Formula; Space group; Functional; Result
NaCa3AlAs2Se2; C2/c; r²SCAN+rVV10; bulk modulus K 51 GPa
CuAl₂Cr₃S₈; R3m; DFT-r2SCAN; net magnetization 0.0 μB per atom